compound; symmetry; method; result
CrTiO4; I41md; r2SCAN; magnetic moment 0.33 μB/atom
Zr2KAs2; I4/mmm; r2SCAN; "density 4.24 g/cm³; energy above competing phases 225 meV/atom; cohesive energy 4.44 eV/atom; states at Fermi level 0.47 per eV per atom"
Sn2VNb5; P-4m2; PBE; magnetic moment 0.14 μB/atom
AlNa3F6; Fm-3m; DD-r2SCANH; theoretical band gap 12.89 eV